DFT results

crystal & symmetry & system & theory & remark & result \\
\hline
CsW$_{2}$S$_{6}$ & Fd$\bar{3}$m & - & AM05 & - & density of states within about 0.4 eV of the Fermi energy 0.477 states/eV per atom \\
Ni$_{2}$H & R$\bar{3}$m & magnetic ordering: ferromagnetic & r2SCAN & doubtful & density of states within about 0.4 eV of the Fermi energy 0.947 states/eV per atom; spin polarization around the Fermi energy -61.24 % \\